First-principles data

ilmenite-type ZnTiO3 / PBEsol+U / theoretical widest gap near the Fermi level: 3.437 eV / theoretical gap between filled and empty levels: 3.437 eV; vs experiment: band gap 3.1 eV
SrMg4Ge3 in No. 123 / HISS / density of states within about 0.4 eV of the Fermi level: 0.091 states/eV per atom
MoAl2 in Cmcm, (001) surface, 11.0 Å film / DFT-LDA / work function: 4.53 eV
Cd3ZnSeTe3 in No. 6, V_Cd^{×} (next to 1 Se and 3 Te), pure-element reservoirs, 32-atom supercell / DFT (r2SCAN) (remark: doubtful: it includes the strain energy of another functional's geometry) / formation energy: 2.76 eV